First-principles data

crystal	space group	system	theory	remark	result
RbBrCl2	R-3m	+1% biaxial strain in the (0001) plane	DFT-PBEsol	-	hole effective mass (harmonic mean over directions) 1.851 m_e; ΔE vs. the undeformed cell 0.005 meV per atom; average in-plane stress (tensile positive) 0.299 GPa
Ni2Fe3	No. 164	-	PET-OMat-S (machine-learned potential)	without LO-TO splitting	ω_max(Γ) 287 cm-1